Calculated properties

CaZn [Cmcm], +1.2% shear strain between [100] and [010] by PET-OMat-S (machine-learned potential) → energy relative to the unstrained cell 0.213 meV/atom, shear stress 0.213 GPa